Simulation summary

InAl7N8 (Cm), substitutional Sb impurity at the In site, alloy with an ordered atomic arrangement | DD-RSH-CAM | distance from the Sb atom to its nearest neighbour, N (charge +2): 1.96 Å | displacement of the Sb atom from the lattice site (charge +2): 0.02 Å | distance from the Sb atom to its nearest neighbour, N (charge +1): 2.02 Å | displacement of the Sb atom from the lattice site (charge +1): 0.10 Å | distance from the Sb atom to its nearest neighbour, N (charge 0): 2.04 Å | displacement of the Sb atom from the lattice site (charge 0): 0.05 Å